With r2SCAN meta-GGA, we obtain for SrRuCuGe2 [I-4m2] a C$_{abs}$/V of a small sphere in water (400–700 nm) of 19 μm²/μm³ and a C$_{abs}$/V of a small sphere in water (700–1350 nm) of 8.7 μm²/μm³. With r2SCAN meta-GGA, we obtain for Fe$_3$Ni [I4/mmm] a C$_{abs}$/V of a small sphere in water (400–700 nm) of 16 μm²/μm³ and a C$_{abs}$/V of a small sphere in water (700–1350 nm) of 5.2 μm²/μm³. With r2SCAN meta-GGA, we obtain for GaIr$_4$La$_2$Si$_3$ [P-4m2] a C$_{abs}$/V of a small sphere in water (400–700 nm) of 16 μm²/μm³ and a C$_{abs}$/V of a small sphere in water (700–1350 nm) of 5.5 μm²/μm³. With r2SCAN meta-GGA, we obtain for BCoLaN [P4/nmm] a C$_{abs}$/V of a small sphere in water (400–700 nm) of 17 μm²/μm³ and a C$_{abs}$/V of a small sphere in water (700–1350 nm) of 5.3 μm²/μm³.